PBEsol run on BaMgAl (I4/mmm) finished: wavenumber of the lowest-lying optical phonon at the Brillouin zone centre (negative if imaginary) = 68.17 cm⁻¹
MEAM (force field) run on Ti3Pt4 (I4/mmm), -0.8% [100] uniaxial strain finished: wavenumber of the lowest-lying optical phonon at the Brillouin zone centre (negative if imaginary) = 83.23 cm⁻¹
HSE12s run on Ti2Ni (I4/mcm) finished: wavenumber of the lowest-lying optical phonon at the Brillouin zone centre (negative if imaginary) = 125.7 cm⁻¹
PBEsol run on FeGeN2 (P63/mmc) finished: wavenumber of the lowest-lying optical phonon at the Brillouin zone centre (negative if imaginary) = 66.67 cm⁻¹
PBEsol run on MnIn (P6/mmm) finished: wavenumber of the lowest-lying optical phonon at the Brillouin zone centre (negative if imaginary) = 33.05 cm⁻¹
r2SCAN run on TlTaF6 (R-3m) finished: wavenumber of the lowest-lying optical phonon at the Brillouin zone centre (negative if imaginary) = -45.17 cm⁻¹
HSE06 run on NiCoGa2 (P4/mmm) finished: wavenumber of the lowest-lying optical phonon at the Brillouin zone centre (negative if imaginary) = 137.3 cm⁻¹
PBEsol run on CuMgAs (P63mc) finished: wavenumber of the lowest-lying optical phonon at the Brillouin zone centre (negative if imaginary) = 19.38 cm⁻¹
PBEsol run on NbWVC3 (Cm) finished: wavenumber of the lowest-lying optical phonon at the Brillouin zone centre (negative if imaginary) = 181.4 cm⁻¹, electron-phonon coupling strength λ = 0.784, electron mean free path at 300 K = 2.366 nm
PET-OMAD-S (machine-learned potential) run on Ga3Al2P2Sb3 (R3m), +1% biaxial strain in (0001), no Poisson relaxation finished: wavenumber of the lowest-lying optical phonon at the Brillouin zone centre (negative if imaginary) = 34.33 cm⁻¹
MACE-MPA-0+D3(BJ) (machine-learned potential) run on Ca2AsPS6 (R3), -1% biaxial strain in the (0001) plane finished: wavenumber of the lowest-lying optical phonon at the Brillouin zone centre (negative if imaginary) = 58.18 cm⁻¹
r2SCAN run on tetragonal Bi2Pd finished: wavenumber of the lowest-lying optical phonon at the Brillouin zone centre (negative if imaginary) = 35.68 cm⁻¹
PET-OMat-S (machine-learned potential) run on Al2SbAs (P4/mmm), +1.2% uniaxial strain along [110] finished: wavenumber of the lowest-lying optical phonon at the Brillouin zone centre (negative if imaginary) = -81.52 cm⁻¹
SevenNet-l3i5 (machine-learned potential) run on HfAuCd2 (F-43m) finished: wavenumber of the lowest-lying optical phonon at the Brillouin zone centre (negative if imaginary) = 63.87 cm⁻¹
r2SCAN run on NbFe5 (F-43m), at 6 gigapascals finished: wavenumber of the lowest-lying optical phonon at the Brillouin zone centre (negative if imaginary) = 163.9 cm⁻¹
MACE-MPA-0 (machine-learned potential) run on Hg2Cd3 (C2/m) (remark: doubtful: it relaxed to a cell whose proportions differ from the given one's by over 8%) finished: wavenumber of the lowest-lying optical phonon at the Brillouin zone centre (negative if imaginary) = 39.79 cm⁻¹
r2SCAN run on CdPb3Se2STe (Cm) finished: wavenumber of the lowest-lying optical phonon at the Brillouin zone centre (negative if imaginary) = 34.79 cm⁻¹
vdW-DF3-opt1 run on LaRhTe (F-43m) finished: wavenumber of the lowest-lying optical phonon at the Brillouin zone centre (negative if imaginary) = 102.1 cm⁻¹
PBEsol run on CeSeH (P63/mmc) finished: wavenumber of the lowest-lying optical phonon at the Brillouin zone centre (negative if imaginary) = 98.72 cm⁻¹
rVV10 run on AuPS2 (Cm), +0.8% [001] uniaxial strain finished: wavenumber of the lowest-lying optical phonon at the Brillouin zone centre (negative if imaginary) = 84.03 cm⁻¹
PET-OMat-S (machine-learned potential) run on Sn4CdSTe4 (R3m) finished: wavenumber of the lowest-lying optical phonon at the Brillouin zone centre (negative if imaginary) = -27.00 cm⁻¹
r2SCAN run on CaPtGeSi2 (I4mm) finished: wavenumber of the lowest-lying optical phonon at the Brillouin zone centre (negative if imaginary) = 101.5 cm⁻¹
rVV10 run on Ti4S5Te3 (P3m1) finished: wavenumber of the lowest-lying optical phonon at the Brillouin zone centre (negative if imaginary) = 14.66 cm⁻¹
PBEsol run on BaCd2N2 (P-3m1) finished: wavenumber of the lowest-lying optical phonon at the Brillouin zone centre (negative if imaginary) = 87.22 cm⁻¹